Calculated properties

rhombohedral RhAgSe2 (R-3m); HSE06+SOC; intrinsic Seebeck coefficient at 600 K with DOS scattering: -533 μV K⁻¹; intrinsic Seebeck coefficient at 900 K with DOS scattering: -401 μV K⁻¹
InAlSb2 (I-42d); HSE06+SOC; intrinsic Seebeck coefficient at 600 K with DOS scattering: -904 μV K⁻¹; intrinsic Seebeck coefficient at 900 K with DOS scattering: -544 μV K⁻¹
CaAlSiH (P3m1); HSE06+SOC; intrinsic Seebeck coefficient at 600 K with DOS scattering: 394 μV K⁻¹; intrinsic Seebeck coefficient at 900 K with DOS scattering: 204 μV K⁻¹
trigonal HfSeS (P3m1); HSE06+SOC; intrinsic Seebeck coefficient at 900 K with DOS scattering: 545 μV K⁻¹
orthorhombic Sr5As4 (Cmce); r²SCAN+SOC (remark: The undoped crystal's own electrons and holes change the coefficient by 10 μV/K or more up to 10¹⁸ per cm³ at 600 K and up to 10¹⁹ at 900 K, and the second set's often at heavier doping and lower temperature too. Those values hang on the gap, and on giving electrons and holes the same relaxation time. r2SCAN usually makes a gap too narrow. HSE06 gives these bands a gap of 1.03 eV); intrinsic Seebeck coefficient at 600 K with DOS scattering: 442 μV K⁻¹; intrinsic Seebeck coefficient at 900 K with DOS scattering: 272 μV K⁻¹
BaLaAuSeS2 (Cmcm); r²SCAN+SOC; intrinsic Seebeck coefficient at 900 K with DOS scattering: -523 μV K⁻¹
half-Heusler SnIrNb; r²SCAN+SOC (remark: The undoped crystal's own electrons and holes change the coefficient by 10 μV/K or more up to 10¹⁸ per cm³ at 600 K and up to 10¹⁹ at 900 K, and the second set's often at heavier doping and lower temperature too. Those values, of which some even have their sign reversed, hang on the gap, and on giving electrons and holes the same relaxation time. HSE06 gives these bands a gap of 1.24 eV); intrinsic Seebeck coefficient at 600 K with DOS scattering: -686 μV K⁻¹; intrinsic Seebeck coefficient at 900 K with DOS scattering: -464 μV K⁻¹
tetragonal BiSr4SbO (I4mm); HSE06+SOC; intrinsic Seebeck coefficient at 600 K with DOS scattering: -467 μV K⁻¹; intrinsic Seebeck coefficient at 900 K with DOS scattering: -347 μV K⁻¹
monoclinic In3AsTeSe2 (Cm); r²SCAN+SOC (remark: The undoped crystal's own electrons and holes change the coefficient by 10 μV/K or more up to 10¹⁹ per cm³ at 900 K, and the second set's often at heavier doping and lower temperature too. Those values hang on the gap, and on giving electrons and holes the same relaxation time. r2SCAN usually makes a gap too narrow. HSE06 gives these bands a gap of 1.10 eV); intrinsic Seebeck coefficient at 600 K with DOS scattering: -565 μV K⁻¹; intrinsic Seebeck coefficient at 900 K with DOS scattering: -364 μV K⁻¹
cubic Al2HgSe4 (Fd-3m); HSE06+SOC; intrinsic Seebeck coefficient at 900 K with DOS scattering: -642 μV K⁻¹
monoclinic GaMgAgTe3 (Cm); r²SCAN+SOC (remark: The undoped crystal's own electrons and holes change the coefficient by 10 μV/K or more up to 10¹⁸ per cm³ at 600 K and up to 10¹⁹ at 900 K, and the second set's often at heavier doping and lower temperature too. Those values, of which some even have their sign reversed, hang on the gap, and on giving electrons and holes the same relaxation time. r2SCAN usually makes a gap too narrow. HSE06 gives these bands a gap of 0.97 eV); intrinsic Seebeck coefficient at 300 K with DOS scattering: -824 μV K⁻¹; intrinsic Seebeck coefficient at 600 K with DOS scattering: -406 μV K⁻¹; intrinsic Seebeck coefficient at 900 K with DOS scattering: -263 μV K⁻¹
rhombohedral Al4CdAs4Se (R3m); r²SCAN+SOC; intrinsic Seebeck coefficient at 900 K with DOS scattering: -561 μV K⁻¹
full-Heusler AuBa2Sb; r²SCAN+SOC (remark: The undoped crystal's own electrons and holes change the coefficient by 10 μV/K or more up to 10¹⁹ per cm³ at 900 K, and the second set's often at heavier doping and lower temperature too. Those values hang on the gap, and on giving electrons and holes the same relaxation time. r2SCAN usually makes a gap too narrow. HSE06 gives these bands a gap of 0.90 eV); intrinsic Seebeck coefficient at 600 K with DOS scattering: -312 μV K⁻¹; intrinsic Seebeck coefficient at 900 K with DOS scattering: -178 μV K⁻¹
monoclinic Ni4Ti2HfAs4 (Pm); r²SCAN+SOC (remark: The undoped crystal's own electrons and holes change the coefficient by 10 μV/K or more up to 10²⁰ per cm³ at 300 K, up to 10²¹ at 600 K and up to 10²¹ at 900 K, and the second set's often at heavier doping and lower temperature too. Those values, of which some even have their sign reversed, hang on the overlap, and on giving electrons and holes the same relaxation time. r2SCAN can close a real gap. HSE06 gives these bands no gap); intrinsic Seebeck coefficient at 300 K with DOS scattering: 49 μV K⁻¹; intrinsic Seebeck coefficient at 600 K with DOS scattering: 49 μV K⁻¹; intrinsic Seebeck coefficient at 900 K with DOS scattering: 42 μV K⁻¹
monoclinic C5H4Cl2Cu3N3 (P2_1/m); r²SCAN+SOC (remark: The undoped crystal's own electrons and holes change the coefficient by 10 μV/K or more up to 10¹⁸ per cm³ at 600 K and up to 10²⁰ at 900 K, and the second set's often at heavier doping and lower temperature too. Those values, of which some even have their sign reversed, hang on the gap, and on giving electrons and holes the same relaxation time. r2SCAN usually makes a gap too narrow. HSE06 gives these bands a gap of 2.11 eV; The holes are so heavy that they may hop rather than move in bands, which the calculation assumes); intrinsic Seebeck coefficient at 600 K with DOS scattering: -775 μV K⁻¹; intrinsic Seebeck coefficient at 900 K with DOS scattering: -551 μV K⁻¹
cubic WSnCu6S8 (F-43m); HSE06+SOC; intrinsic Seebeck coefficient at 900 K with DOS scattering: -867 μV K⁻¹
pyrite-type PtBi2 (Pa-3); r²SCAN+SOC (remark: The undoped crystal's own electrons and holes change the coefficient by 10 μV/K or more up to 10²¹ per cm³ at 300 K, up to 10²¹ at 600 K and up to 10²¹ at 900 K, and the second set's often at heavier doping and lower temperature too. Those values hang on the overlap, and on giving electrons and holes the same relaxation time. HSE06 gives these bands no gap); intrinsic Seebeck coefficient at 300 K with DOS scattering: -9 μV K⁻¹; intrinsic Seebeck coefficient at 600 K with DOS scattering: -20 μV K⁻¹; intrinsic Seebeck coefficient at 900 K with DOS scattering: -25 μV K⁻¹
orthorhombic SnZrS3 (Pnma); HSE06+SOC; intrinsic Seebeck coefficient at 900 K with DOS scattering: 166 μV K⁻¹
monoclinic Ti2La2O5Se2 (C2/m); r²SCAN+SOC (remark: The undoped crystal's own electrons and holes change the coefficient by 10 μV/K or more up to 10¹⁸ per cm³ at 900 K, and the second set's often at heavier doping and lower temperature too. Those values hang on the gap, and on giving electrons and holes the same relaxation time. r2SCAN usually makes a gap too narrow. HSE06 gives these bands a gap of 1.50 eV); intrinsic Seebeck coefficient at 600 K with DOS scattering: 459 μV K⁻¹; intrinsic Seebeck coefficient at 900 K with DOS scattering: 332 μV K⁻¹
triclinic Ag2SrGeSeS3 (P1); r²SCAN+SOC (remark: The undoped crystal's own electrons and holes change the coefficient by 10 μV/K or more up to 10¹⁸ per cm³ at 900 K, and the second set's often at heavier doping and lower temperature too. Those values hang on the gap, and on giving electrons and holes the same relaxation time. r2SCAN usually makes a gap too narrow. HSE06 gives these bands a gap of 1.25 eV); intrinsic Seebeck coefficient at 600 K with DOS scattering: -305 μV K⁻¹; intrinsic Seebeck coefficient at 900 K with DOS scattering: -138 μV K⁻¹
monoclinic GaInZnTe2Se2 (C2); HSE06+SOC; intrinsic Seebeck coefficient at 900 K with DOS scattering: -694 μV K⁻¹
trigonal Cd5Te4Se (P3m1); r²SCAN+SOC (remark: The undoped crystal's own electrons and holes change the coefficient by 10 μV/K or more up to 10¹⁹ per cm³ at 900 K, and the second set's often at heavier doping and lower temperature too. Those values hang on the gap, and on giving electrons and holes the same relaxation time. r2SCAN usually makes a gap too narrow. HSE06 gives these bands a gap of 0.89 eV); intrinsic Seebeck coefficient at 300 K with DOS scattering: -838 μV K⁻¹; intrinsic Seebeck coefficient at 600 K with DOS scattering: -459 μV K⁻¹; intrinsic Seebeck coefficient at 900 K with DOS scattering: -329 μV K⁻¹
tetragonal IrDySi3 (I4mm); HSE06; intrinsic Seebeck coefficient at 300 K with DOS scattering: 6 μV K⁻¹; intrinsic Seebeck coefficient at 600 K with DOS scattering: 9 μV K⁻¹; intrinsic Seebeck coefficient at 900 K with DOS scattering: 12 μV K⁻¹
L12 Ir3Ta (Pm-3m); r²SCAN+SOC (remark: The undoped crystal's own electrons and holes change the coefficient by 10 μV/K or more up to 10²¹ per cm³ at 300 K, up to 10²¹ at 600 K and up to 10²¹ at 900 K, and the second set's often at heavier doping and lower temperature too. Those values, of which some even have their sign reversed, hang on the overlap, and on giving electrons and holes the same relaxation time); intrinsic Seebeck coefficient at 300 K with DOS scattering: -8 μV K⁻¹; intrinsic Seebeck coefficient at 600 K with DOS scattering: -14 μV K⁻¹; intrinsic Seebeck coefficient at 900 K with DOS scattering: -17 μV K⁻¹